compound  case  theory  remark  log10 uptake-rate selectivity of Ru(0001) over fluorinated HfO$_{2}$ at 150 °C  log10 uptake-rate selectivity of Ru(0001) over fluorinated HfO$_{2}$ at 250 °C  log10 uptake-rate selectivity of Ru(0001) over fluorinated HfO$_{2}$ at 350 °C
bare Ru(0001) vs. amorphous HfO$_{2}$ at an F density of 6.7 nm⁻²  initial uptake of tricarbonyl(2,3-dimethylbutadiene)ruthenium with no inhibitor, precursor supplied at 10 Pa  transition-state theory on rev-vdW-DF2//r2SCAN+rVV10 (no better than guessing on published processes)  this method missed its lab check on sticking probabilities; first steps on ideal surfaces, not a film's selectivity; one patch of a glass that a learned potential made; the slab has a lower form; this approach missed its lab check on selectivity; uptake on Ru(0001) may be too high  11.8  10.6  9.8